First-principles data

| Crystal | Symmetry | Case | Functional | Minimum La–Si interatomic distance in charge state +5 [Å] | Magnitude of the La displacement from its lattice site for defect charge +5 [Å] | Minimum La–Si interatomic distance in charge state +4 [Å] | Magnitude of the La displacement from its lattice site for defect charge +4 [Å] | Minimum La–Si interatomic distance in charge state +3 [Å] | Magnitude of the La displacement from its lattice site for defect charge +3 [Å] |
|---|---|---|---|---|---|---|---|---|---|
| 3C-silicon carbide | #216 | substitutional lanthanum impurity at the carbon site | DFT-r2SCAN | 2.64 | 0.28 | 2.64 | 0.53 | 2.53 | 0.93 |